Simulation summary

We ran r2SCAN with HSE06 band edges on interstitial Mg in MgSiO3 [Pbca] (remark: further charges may be stable) and found that its unpaired electrons (charge +2) is 0.00 and its unpaired electrons (charge +1) is 1. We ran r²SCAN on niobium hemicarbide(010) surface [Pbcn] (top layer Nb2C, then Nb2C) and found that its tensile surface stress averaged over directions is 1.8 N/m. We ran r2SCAN+rVV10 on the (As_Ge + Ge_As) defect complex in As4GeSe8 [F-43m] (charge: 0) and found that its energy to exchange two nearby atoms is 0.86 eV. When N vacancy in Hf3O3N2 [Cmcm] is calculated with DD-RSH-CAM (remark: further charges may be stable), the transition level above valence band (-1/-2) is 4.86 eV, the transition level below conduction band (-1/-2) is 0.56 eV, the transition level above valence band (-2/-3) is 5.15 eV and the transition level below conduction band (-2/-3) is 0.26 eV.